Crystal, Case, Functional, Remark, "Trap energy E_T − E_V for the +2/+1 transition, with respect to the a-In₃GaZn₂O₈ valence band [eV]"
Si_Hf defect near the interface between amorphous HfO₂ and the amorphous In₃GaZn₂O₈ beneath it, "8-coordinated site (all O) in amorphous HfO₂, 2.5 Å away from interface 1", DFT-r2SCAN, one site in one model; a metastable level in HSE06; the glass itself may hold the carrier; involves a charge at which the stack's own anions bond to each other; the same calculation in HSE06 missed its lab check, 0.16